Crystal, Theory, Remark, Result
C₂H₆(ads) → C₂H₅(ads) + H(ads) on Ti₅Si₃(0001) with mixed Si/Ti termination, harmonic transition-state theory on optB88-vdW//rev-vdW-DF2, the same calculation in rev-vdW-DF2 missed its lab check on barriers; the program warned about an electronic state, "log10 of the forward rate constant in s⁻¹ (200 °C) 8.8; log10 of the forward rate constant in s⁻¹ (300 °C) 9.3; log10 of the forward rate constant in s⁻¹ (400 °C) 9.7; log10 of the backward rate constant in s⁻¹ (300 °C, per site at unit coverages) -5.9; log10 of the reaction probability per collision from the gas (300 °C) -2.5"
W(OH)F₄* + H* → WF₄* + H₂O* on Si-terminated tetragonal WSi₂(112), harmonic transition-state theory on r²SCAN+rVV10//rev-vdW-DF2, "the same calculation in rev-vdW-DF2 missed its lab check on barriers; only an estimate, as no saddle converged", "log10 of the forward rate constant in s⁻¹ (200 °C, per site at unit coverages) -12.0; log10 of the forward rate constant in s⁻¹ (300 °C, per site at unit coverages) -7.2; log10 of the forward rate constant in s⁻¹ (400 °C, per site at unit coverages) -3.9; log10 of the backward rate constant in s⁻¹ (300 °C, per site at unit coverages) 4.9"
the reaction MoOBr* → MoO* + Br* on Mo(111), harmonic transition-state theory on optB88-vdW//rev-vdW-DF2, the same calculation in rev-vdW-DF2 missed its lab check on barriers, "log10 of the forward rate constant in s⁻¹ (200 °C) 9.0; log10 of the forward rate constant in s⁻¹ (300 °C) 9.7; log10 of the forward rate constant in s⁻¹ (400 °C) 10.2; log10 of the backward rate constant in s⁻¹ (300 °C, per site at unit coverages) 8.6"
SiH₂N(C(CH₃)(NCH(CH₃)₂))(CH(CH₃)₂)* → SiHN(C(CH₃)(NCH(CH₃)₂))(CH(CH₃)₂)* + H* on Cu(111), harmonic transition-state theory on RPBE//rev-vdW-DF2, -, "log10 of the forward rate constant in s⁻¹ (200 °C) 6.1; log10 of the forward rate constant in s⁻¹ (300 °C) 7.3; log10 of the forward rate constant in s⁻¹ (400 °C) 8.2; log10 of the backward rate constant in s⁻¹ (300 °C, per site at unit coverages) 7.8"
NCCN* dissociation to CCN* + N* at the (111) surface of iridium, harmonic transition-state theory on optB88-vdW//rev-vdW-DF2, the same calculation in rev-vdW-DF2 missed its lab check on barriers, "log10 of the forward rate constant in s⁻¹ (200 °C) 3.7; log10 of the forward rate constant in s⁻¹ (300 °C) 5.3; log10 of the forward rate constant in s⁻¹ (400 °C) 6.5; log10 of the backward rate constant in s⁻¹ (300 °C, per site at unit coverages) -4.0"
the reaction HCl* → Cl* + H* on Al/Ni-terminated NiAl(110), harmonic transition-state theory on optB88-vdW//rev-vdW-DF2, the same calculation in rev-vdW-DF2 missed its lab check on barriers, "log10 of the forward rate constant in s⁻¹ (200 °C) 11.2; log10 of the forward rate constant in s⁻¹ (300 °C) 11.4; log10 of the forward rate constant in s⁻¹ (400 °C) 11.6; log10 of the backward rate constant in s⁻¹ (300 °C, per site at unit coverages) 3.4; log10 of the reaction probability per collision from the gas (300 °C) -0.4"
the reaction Al(CH3CH(CH2)CH3)2(CH2CHCH2)* → Al(CH3CH(CH2)CH3)2* + CH2CHCH2* on Al/Co-terminated CoAl(110), harmonic transition-state theory on rev-vdW-DF2, "this method missed its lab check on barriers; a bond is so stretched that an adsorbate may be little more than its pieces; the program warned about an electronic state; no saddle, as the path falls straight to the products", log10 of the forward rate constant in s⁻¹ (200 °C) 12.5; log10 of the forward rate constant in s⁻¹ (300 °C) 12.6; log10 of the forward rate constant in s⁻¹ (400 °C) 12.7
the reaction Ta(NH2)Br3* → Ta(HBr)(NH)Br2* on N-terminated ε-TaN(10-11), harmonic transition-state theory on rev-vdW-DF2, "this method missed its lab check on barriers; only an estimate, as no saddle converged", log10 of the forward rate constant in s⁻¹ (200 °C) -4.0; log10 of the forward rate constant in s⁻¹ (300 °C) -0.9; log10 of the forward rate constant in s⁻¹ (400 °C) 1.3; log10 of the backward rate constant in s⁻¹ (300 °C) 8.1
surface reaction TiBr₄* + AlH₃* ⟶ AlH₃Br* + TiBr₃* on the Al-terminated Al₃Ti(110) slab, harmonic transition-state theory on r²SCAN+rVV10//rev-vdW-DF2, the same calculation in rev-vdW-DF2 missed its lab check on barriers; may include the slab's own magnetism; the program warned about an electronic state, "log10 of the forward rate constant in s⁻¹ (200 °C, per site at unit coverages) 7.3; log10 of the forward rate constant in s⁻¹ (300 °C, per site at unit coverages) 8.2; log10 of the forward rate constant in s⁻¹ (400 °C, per site at unit coverages) 8.8; log10 of the backward rate constant in s⁻¹ (300 °C, per site at unit coverages) 7.5"
formation of cyclo[C(C)CHCHCHCH]* and H* from cyclo[C(CH)CHCHCHCH]* on the Ru(0001) facet, harmonic transition-state theory on optB88-vdW//rev-vdW-DF2, the same calculation in rev-vdW-DF2 missed its lab check on barriers, "log10 of the forward rate constant in s⁻¹ (200 °C) 9.7; log10 of the forward rate constant in s⁻¹ (300 °C) 10.3; log10 of the forward rate constant in s⁻¹ (400 °C) 10.8; log10 of the backward rate constant in s⁻¹ (300 °C, per site at unit coverages) 7.8"
H loss from Si₃H₈* to give SiH₃SiH₂SiH₂* and H* on the Si-terminated (210) facet of TiSi (axis convention b < c < a), harmonic transition-state theory on RPBE//rev-vdW-DF2, an adsorbate has partly split; it probably has a faster way to split, "log10 of the forward rate constant in s⁻¹ (200 °C) 10.5; log10 of the forward rate constant in s⁻¹ (300 °C) 10.8; log10 of the forward rate constant in s⁻¹ (400 °C) 11.1; log10 of the backward rate constant in s⁻¹ (300 °C, per site at unit coverages) 9.0"
SiO* → O* + Si* on Al/Sc-terminated Al₃Sc(111), harmonic transition-state theory on optB88-vdW//rev-vdW-DF2, the same calculation in rev-vdW-DF2 missed its lab check on barriers, "log10 of the forward rate constant in s⁻¹ (200 °C) 11.4; log10 of the forward rate constant in s⁻¹ (300 °C) 11.6; log10 of the forward rate constant in s⁻¹ (400 °C) 11.7; log10 of the backward rate constant in s⁻¹ (300 °C, per site at unit coverages) 0.8; log10 of the reaction probability per collision from the gas (300 °C) 0.0"
the reaction CH3CCH2* → CH2CCH2* + H* on Ni/Si-terminated NiSi(111), harmonic transition-state theory on r²SCAN+rVV10//rev-vdW-DF2, the same calculation in rev-vdW-DF2 missed its lab check on barriers, "log10 of the forward rate constant in s⁻¹ (200 °C) -3.3; log10 of the forward rate constant in s⁻¹ (300 °C) -0.4; log10 of the forward rate constant in s⁻¹ (400 °C) 1.6; log10 of the backward rate constant in s⁻¹ (300 °C, per site at unit coverages) 0.6"
CH₃CHO* dissociation to CH₃CO* + H* at the (111) surface of rhodium, harmonic transition-state theory on r²SCAN+rVV10//rev-vdW-DF2, the same calculation in rev-vdW-DF2 missed its lab check on barriers; the saddle is mainly another motion than the bond's breaking; the slab's lower magnetic state isn't used, "log10 of the forward rate constant in s⁻¹ (200 °C) 11.3; log10 of the forward rate constant in s⁻¹ (300 °C) 11.7; log10 of the forward rate constant in s⁻¹ (400 °C) 12.0; log10 of the backward rate constant in s⁻¹ (300 °C, per site at unit coverages) 3.7; log10 of the reaction probability per collision from the gas (300 °C) 0.0"
transfer of one bromine atom from adsorbed Mo(NH₃)Br to the Mo/N-terminated β-Mo₂N(001) surface to leave adsorbed Mo(NH₃), harmonic transition-state theory on rev-vdW-DF2, this method missed its lab check on barriers, "log10 of the forward rate constant in s⁻¹ (200 °C) 11.1; log10 of the forward rate constant in s⁻¹ (300 °C) 11.4; log10 of the forward rate constant in s⁻¹ (400 °C) 11.6; log10 of the backward rate constant in s⁻¹ (300 °C, per site at unit coverages) 10.8"
the reaction cyclo[CH(SiI3)CHCHCHCH]* → (Cp)* + SiI3* on Si-terminated IrSi(011) (axes b < a < c), harmonic transition-state theory on rev-vdW-DF2, this method missed its lab check on barriers, "log10 of the forward rate constant in s⁻¹ (200 °C) 3.8; log10 of the forward rate constant in s⁻¹ (300 °C) 5.7; log10 of the forward rate constant in s⁻¹ (400 °C) 7.0; log10 of the backward rate constant in s⁻¹ (300 °C, per site at unit coverages) -5.0; log10 of the reaction probability per collision from the gas (300 °C) 0.0"
dissociation of adsorbed CNH₂ into CNH* and H* on Al-terminated θ-CuAl₂(001), harmonic transition-state theory on optB88-vdW//rev-vdW-DF2, the same calculation in rev-vdW-DF2 missed its lab check on barriers, "log10 of the forward rate constant in s⁻¹ (200 °C) 2.3; log10 of the forward rate constant in s⁻¹ (300 °C) 4.2; log10 of the forward rate constant in s⁻¹ (400 °C) 5.6; log10 of the backward rate constant in s⁻¹ (300 °C, per site at unit coverages) 2.8"
reaction Ru(Cp)* → Ru(cyclo[CCHCHCHCH])* + H* on Al-terminated RuAl(100), harmonic transition-state theory on optB88-vdW//rev-vdW-DF2, the same calculation in rev-vdW-DF2 missed its lab check on barriers, "log10 of the forward rate constant in s⁻¹ (200 °C) -10.7; log10 of the forward rate constant in s⁻¹ (300 °C) -6.7; log10 of the forward rate constant in s⁻¹ (400 °C) -3.8; log10 of the backward rate constant in s⁻¹ (300 °C, per site at unit coverages) 1.4"
the reaction CH3C(CH3)N* → CH3C(CH2)N* + H* on Co(0001), harmonic transition-state theory on rev-vdW-DF2, this method missed its lab check on barriers, "log10 of the forward rate constant in s⁻¹ (200 °C) 4.9; log10 of the forward rate constant in s⁻¹ (300 °C) 6.2; log10 of the forward rate constant in s⁻¹ (400 °C) 7.2; log10 of the backward rate constant in s⁻¹ (300 °C, per site at unit coverages) 5.4"
AlH₂Cl* dissociation to AlHCl* + H* at the (110) surface of tungsten, harmonic transition-state theory on optB88-vdW//rev-vdW-DF2, the same calculation in rev-vdW-DF2 missed its lab check on barriers, "log10 of the forward rate constant in s⁻¹ (200 °C) 12.8; log10 of the forward rate constant in s⁻¹ (300 °C) 12.8; log10 of the forward rate constant in s⁻¹ (400 °C) 12.8; log10 of the backward rate constant in s⁻¹ (300 °C, per site at unit coverages) 11.5; log10 of the reaction probability per collision from the gas (300 °C) 0.0"
formation of cyclo[CCCH₂CCCHCHCH]* and H* from cyclo[CCCH₂CCHCHCHCH]* on the IrAl(110) facet with Al/Ir termination, harmonic transition-state theory on optB88-vdW//rev-vdW-DF2, the same calculation in rev-vdW-DF2 missed its lab check on barriers, "log10 of the forward rate constant in s⁻¹ (200 °C) 5.1; log10 of the forward rate constant in s⁻¹ (300 °C) 6.6; log10 of the forward rate constant in s⁻¹ (400 °C) 7.7; log10 of the backward rate constant in s⁻¹ (300 °C, per site at unit coverages) 0.8"
CH₃NC(CH₃)NC(ads) → CH₃CNCH₃(ads) + CN(ads) on mixed-terminated (Al/Rh) RhAl(110), harmonic transition-state theory on optB88-vdW//rev-vdW-DF2, the same calculation in rev-vdW-DF2 missed its lab check on barriers, log10 of the forward rate constant in s⁻¹ (200 °C) 3.9; log10 of the forward rate constant in s⁻¹ (300 °C) 5.3; log10 of the forward rate constant in s⁻¹ (400 °C) 6.3
reaction SiO* → O* + Si* on Mo/Si-terminated tetragonal MoSi2(110), harmonic transition-state theory on r²SCAN+rVV10//rev-vdW-DF2, the same calculation in rev-vdW-DF2 missed its lab check on barriers, "log10 of the forward rate constant in s⁻¹ (200 °C) 9.9; log10 of the forward rate constant in s⁻¹ (300 °C) 10.4; log10 of the forward rate constant in s⁻¹ (400 °C) 10.7; log10 of the backward rate constant in s⁻¹ (300 °C, per site at unit coverages) 5.0; log10 of the reaction probability per collision from the gas (300 °C) 0.0"
"SiClN(CH₃)₂(ads) → N(CH₃)₂(ads) + SiCl(ads) on δ-Ni₂Si(100) with Ni termination, axes b < a < c", harmonic transition-state theory on RPBE//rev-vdW-DF2, -, "log10 of the forward rate constant in s⁻¹ (200 °C) 1.9; log10 of the forward rate constant in s⁻¹ (300 °C) 3.9; log10 of the forward rate constant in s⁻¹ (400 °C) 5.3; log10 of the backward rate constant in s⁻¹ (300 °C, per site at unit coverages) 5.4"
"F atom transfer from adsorbed SiFI₃ to the Si-terminated NiSi₂(111) surface, leaving SiI₃*", harmonic transition-state theory on optB88-vdW//rev-vdW-DF2, "the same calculation in rev-vdW-DF2 missed its lab check on barriers; the path may rise further; only an estimate, as no saddle converged", "log10 of the forward rate constant in s⁻¹ (200 °C) 9.1; log10 of the forward rate constant in s⁻¹ (300 °C) 9.7; log10 of the forward rate constant in s⁻¹ (400 °C) 10.1; log10 of the backward rate constant in s⁻¹ (300 °C, per site at unit coverages) 0.0; log10 of the reaction probability per collision from the gas (300 °C) -1.1"
surface step cyclo[CH(SiH)CHCHCHCH]* → (Cp)* + SiH* on the Si-terminated C54-TiSi₂(111) surface, harmonic transition-state theory on optB88-vdW//rev-vdW-DF2, the same calculation in rev-vdW-DF2 missed its lab check on barriers, log10 of the forward rate constant in s⁻¹ (200 °C) 6.1; log10 of the forward rate constant in s⁻¹ (300 °C) 7.2; log10 of the forward rate constant in s⁻¹ (400 °C) 8.0